DFT results

Task: estimate the GGA-PBEsol result for the step edge parallel to [010] between (100) terraces of Cu (copper) (space group Fm$\bar{3}$m) (unreconstructed, one layer high) (remark: the same calculation in r2SCAN+rVV10 missed its lab check).
Answer: step energy ratio β/β_[011] (per unit length) 1.36 and isolated-step energy per unit length (extrapolated from terrace widths of 5.4 to 12.5 Å) 85.9 meV/Å

Q: What does LDA on rescaled PBEsol geometries give for the step edge parallel to [011] between (100) terraces of TiN (titanium mononitride) (space group Fm$\bar{3}$m) (unreconstructed, one layer high) (remark: the same calculation in r2SCAN+rVV10 missed its lab check)?
A: The step energy ratio β/β_[010] (per unit length) is 1.49 and the isolated-step energy per unit length (extrapolated from terrace widths of 4.5 to 13.4 Å) is 378.5 meV/Å.